First-principles data

Task: estimate the MS-PBEl result for CaGaAsO in P6_3mc.
Answer: electron band mass 0.12 m₀